Simulation summary

Formula; Symmetry; System; Method; Remark; Result
orthorhombic rhodium silicide (Rh₂Si); No. 62; (101) facet, outer planes as cut: Si/Rh/Rh/Rh at depths of 0.0/0.2/0.5/0.7 Å, number 2 by rising energy of 2 such terminations, which differ deeper down, axes: 5.5 × 3.9 × 7.4 Å; rev-vdW-DF2; not checked against measurements; work function 5.08 eV
gas-phase reaction Si(OEt)4 + H2S → Si(OEt)3(SH) + EtOH; -; -; transition-state theory on PBE0-D3(BJ); "not checked against measurements; the barrier from the reactants' complex may be much higher"; "log10 of the pseudo-first-order rate coefficient (s⁻¹) at 200 °C under 100 Pa of the co-reactant -10.8; log10 of the pseudo-first-order rate coefficient (s⁻¹) at 300 °C under 100 Pa of the co-reactant -8.6; log10 of the pseudo-first-order rate coefficient (s⁻¹) at 400 °C under 100 Pa of the co-reactant -7.0"
bare TiN(100) surface; -; N atom (bonded to N, and to Ti of the surface) of intact adsorbed N2O, 0.86 nm⁻² coverage; PBEsol ΔSCF on r2SCAN+rVV10 geometries; "its lab check passed, but had no case like this; at best metastable, as a reacted form is lower"; "binding energy of the N 1s photoemission line (zero at the Fermi level, calibrated using one measured line) 397.76 eV; N 1s chemical shift referenced to the substrate's own N 1s line 0.33 eV"
gas-phase dissociative ionization e⁻ + TeCl(OEt) → Te(OEt) + Cl⁺ + 2 e⁻; -; -; PBE0-D3(BJ)//ωB97X-D3(BJ); not checked against measurements; 0 K thermochemical limit for the reaction 15.74 eV
(111) face of silicon with one OH grafted onto each outermost silicon atom; -; "band of the Si-O stretch of OH bonded to Si (mixed with the motion of the slab's own bonds; one mode per cell), cell covering 1.2 square nanometres"; rev-vdW-DF2; "not checked against measurements; an idealized termination"; surface-normal component of the infrared intensity per cell 300 km/mol
free-standing β-Ga₂O₃ (010) slab (C2/m phase) with 10 cation layers; -; indexed with a = 12.2 Å, b = 3.0 Å, c = 5.8 Å, 2 × (O → 2 F) per 69 Å² surface cell on each side; r2SCAN+rVV10; not checked against measurements; "effective coordination number (ECoN) of cation layer 1 from the higher-vacuum-level surface 4.0; effective coordination number (ECoN) of cation layer 2 from the higher-vacuum-level surface 4.9; effective coordination number (ECoN) of cation layer 3 from the higher-vacuum-level surface 4.8; effective coordination number (ECoN) of cation layer 4 from the higher-vacuum-level surface 4.9; effective coordination number (ECoN) of cation layer 5 from the higher-vacuum-level surface 4.9; effective coordination number (ECoN) of cation layer 6 from the higher-vacuum-level surface 4.9"
pair of neutral Cd and Sb atoms in vacuum; -; lowest-energy spin-unrestricted solution found; scalar-relativistic r2SCAN; -; "total spin squared ⟨S²⟩ at an interatomic distance of 0.8 Å 0.76; total spin squared ⟨S²⟩ at an interatomic distance of 0.9 Å 0.75; total spin squared ⟨S²⟩ at an interatomic distance of 1 Å 0.76; total spin squared ⟨S²⟩ at an interatomic distance of 1.1 Å 0.76; total spin squared ⟨S²⟩ at an interatomic distance of 1.2 Å 0.76; total spin squared ⟨S²⟩ at an interatomic distance of 1.3 Å 0.76"
In-La co-doped wurtzite AlN with 12.5% In and 12.5% La on the cation sites; -; zero external stress, random alloy modelled by one Al₃₆In₆La₆N₄₈ SQS, no domain walls; r2SCAN; the same calculation in r2SCAN+rVV10 missed its lab check; "piezoelectric coefficient d33 7.5 pm/V; piezoelectric coefficient d31 -3.3 pm/V; piezoelectric coefficient d15 -6.2 pm/V; d33,f (clamped film, along c) 5.17 pm/V"
bare monoclinic HfO2(-111); -; ordered monolayer of the carboxylic acid C12H24O2 (R-COOH → RCOO* + H*, R = undecyl, H* on a surface anion); rev-vdW-DF2; "not checked against measurements; a small difference, which magnifies errors"; grafting energy per additional molecule between grafting densities of 2.29 and 4.58 nm⁻² (negative = favourable) -2.4 eV
a (111) superlattice of perovskite SrTiO3 and SrSnO3; -; 3 and 1 cation planes in turn, stress-free, space group C2/m, pseudocubic axes a ≤ b ≤ c; PBEsol; "not checked against measurements; its symmetry isn't settled"; "a 3.915 angstrom; lattice parameter b 3.935 angstrom; unit-cell edge length c 3.935 angstrom; V/f.u. 60.61 Å³; average M–X–M angle between connected octahedra 166.8 °; maximum lattice angle deviation from 90° 0.3 °"
Ca-Ti co-doped wurtzite GaN with 4.17% Ca and 4.17% Ti on the cation sites; -; zero pressure, one Ga₄₄Ca₂Ti₂N₄₈ SQS; LDA; the same calculation in r2SCAN+rVV10 missed its lab check; "electronic dielectric constant in the basal plane 5.88; ε_∞ parallel to c 6.07"
gaseous Cu(hfac)2(OMe2); -; hfac: hexafluoroacetylacetonato; ωB97M-V//PBE0-D3(BJ); -; spin multiplicity 2S+1 of the electronic ground state 2
freestanding Hf₀.₅Zr₀.₅O₂ membrane with (111) faces and 3 cation layers, derived from the polar oIII polymorph (Pca2_1); -; polar axis c, Hf and Zr in alternate planes, in-plane lattice relaxed, with areas as cut, bare; r2SCAN+rVV10; this method missed its lab check; "cation interlayer relaxation Δd_1,2 vs. bulk (counted from the P+ surface) 2.7 %; cation interlayer relaxation Δd_2,3 vs. bulk (counted from the P+ surface) 2.7 %"
gas-phase reaction Hf(NMe2)3(acac) → Hf(NMe2)2(acac) + NMe2; -; acac: acetylacetonato; a collision-limit estimate on ωB97M-V//PBE0-D3(BJ); not checked against measurements; "maximum possible log10 k∞ at 200 °C, k∞ in s⁻¹ -14.7; maximum possible log10 k∞ at 300 °C, k∞ in s⁻¹ -8.6; maximum possible log10 k∞ at 400 °C, k∞ in s⁻¹ -4.4"
the reaction cyclo[CH(O)CHCHCHCH]* → (Cp)* + O* on Rh(211); -; -; harmonic transition-state theory on rev-vdW-DF2; this method missed its lab check on barriers; "log10 of the forward rate coefficient in s⁻¹ at 200 °C 7.4; log10 of the forward rate coefficient in s⁻¹ at 300 °C 8.4; log10 of the forward rate coefficient in s⁻¹ at 400 °C 9.1; log10 of the reverse rate constant in s⁻¹ at 300 °C, per site at unit coverages -0.5"
diffusion of the Ni self-interstitial in bulk fluorite NiSi2; -; -; PBEsol; "not checked against measurements; a path might leave an antisite behind"; activation barrier for migration 1.60 eV
oxygen vacancy (V_O) close to the interface between amorphous SiO₂ and amorphous InGaZnO₄; -; 6.4 Å into the amorphous InGaZnO4 from interface 1, total charge +1, reaction: H in the O vacancy → the vacancy + H on a nearby anion; r2SCAN + harmonic transition-state theory; "one path at one site in one model; only H's modes are counted; no tunnelling; not checked against measurements"; "deuterium kinetic isotope effect (k_H/k_D) on the forward rate constant at 125 °C 1.8; deuterium kinetic isotope effect (k_H/k_D) on the forward rate constant at 400 °C 1.6; factor by which the reverse reaction is faster with hydrogen than with deuterium at 125 °C 5.3; factor by which the reverse reaction is faster with hydrogen than with deuterium at 400 °C 2.8"
metal-insulator-metal stack (monoclinic HfO₂(010), W(110) electrodes, O excess of 5.6 atoms/nm²); -; "O atom (bonded to 1 Al at 1.87 Å, 2 Hf at 2.06 to 2.15 Å and 1 W at 2.59 Å; bonded to the added Al; 1.7 Å into the monoclinic HfO2(010) from the electrode's outer plane) at Al on W's site (in the electrode's outer plane) in a stack"; r2SCAN; one small model of the interface; "O Bader charge (ground state) -1.49 e; screening charge (electrons gained) on the core-hole atom in bands within roughly 1 eV of E_F -0.01"
the gas-phase reaction Ru(EtCp)Me(CO)2 + H2 → RuHMe(CO)2 + EtCpH; -; -; r2SCAN-D4//PBE0-D3(BJ); "not checked against measurements; the saddle lies below the separated products; oxidative addition wasn't searched"; ΔH^‡ at 298 K for one step, referenced to isolated reactants 204.5 kJ mol⁻¹
amorphous Al2O3 with 7.2 OH per nm²; -; "reaction O-H* + MoO2Cl2 → O-MoO2Cl* + HCl at a full inhibitor layer of pyrrole (bound by pyrrole + OH* → C4H4N* + H2O; 2.7 per nm²), 1.11 nm² cell, gas at 10 Pa"; transition-state theory on HSE06-D3(BJ)//r2SCAN+rVV10; "not checked against measurements; one patch of a glass that a learned potential made; the slab has a lower form; with estimated vibrations"; "log10(net TOF / s⁻¹) at 250 °C, without competing reactions -1.2; log10(net TOF / s⁻¹) at 400 °C, without competing reactions -1.1; log10(net TOF / s⁻¹) at 550 °C, without competing reactions -1.0"
O at an interstitial site in amorphous In-Ga-Zn oxide (In:Ga:Zn = 1:3:6 at. ratio); -; charge 0, as a peroxide ion, with O bonded to Zn at 2.04 Å, In at 2.27 Å, Zn at 2.34 Å, and O bonded to Zn at 1.99 Å, Zn at 2.12 Å; r2SCAN; a learned potential made the glass; "O–O bond distance 1.520 angstrom; maximum harmonic wavenumber ν̃_max of the defect atoms, host held fixed 802 cm-1; mean Bader atomic charge Q_B of the specified O atoms -0.71 e"
organosilicate glass (SiCOH) with 25% of the bridging O atoms replaced by CH₂ (Si₃₂C₁₆O₄₈H₃₂ supercell); -; reaction Si-O + NH3 → Si-NH2 + H-O of one molecule with one Si-O bond, for one representative 1.64 Å Si–O bond, attacked Si coordinated by 2 O and 2 C, leaving O by 2 Si, Si–O–Si angle 131°; r2SCAN+rVV10; "the glass is a bond-switching model; rough, as the saddle's unstable mode wasn't resolved"; ZPE of the transition state minus that of the free gas and the empty glass 0.06 eV
heavily doped InAs (F-43m) with 3.7% substitution of In by Cd ([Cd] = 6.6×10²⁰ cm⁻³); -; periodically repeated neutral impurity, at the pure host's r2SCAN+rVV10 lattice constants, SOC not included; HSE06 on r2SCAN geometries; this method missed its lab check; "theoretical bandgap shift of the undoped host with the same number of holes and a uniform compensating background -0.012 eV; optical gap widening in a charged cell of the undoped host with as many holes and a uniform negative background 0.408 eV; optical mass m_opt with the acceptors replaced by host atoms and jellium at the same hole count 0.455 mₑ; unscreened plasma energy E_p of the host crystal with the same hole density compensated by jellium instead of dopant ions 1.41 eV"
reaction 2 Rh(acac)3(g) + 9 Al(N(CH3)2)3(g) + 15/2 H2(g) → Rh2Al9(s) + 6 CH3CHCH2(g) + 27 CH3NCH2(g) + 6 C2H4(g) + 12 H2O(g); -; acac: acetylacetonate; ωB97M(2) with measured sublimation enthalpies and rev-vdW-DF2's formation energy of the solid; the same calculation in ωB97M-V missed its lab check; enthalpy change of the reaction at 298 K 29.80 eV